Computed values

Within HISS, IrRhZn4Si2(11-20) surface (#187) (4.0 Å thick layer) (remark: doubtful: it includes the strain energy of another functional's geometry) is found to have a surface energy σ of 1.7 J/m².
Within HSE06, plumbic oxide(001) surface (#62) (5.6 Å thick layer) (remark: doubtful: it includes the strain energy of another functional's geometry) is found to have a surface energy σ of 1.2 J/m².
Rh6Al2B(111) surface (#225) (18.0 Å thick layer) was studied in r2SCAN+SOC, where its surface energy σ equals 2.0 J/m².
Nb4Rh(10-11) surface (#166) (11.4 Å thick layer) was studied in HSE06 (remark: doubtful: it includes the strain energy of another functional's geometry), where its surface energy σ equals 2.8 J/m².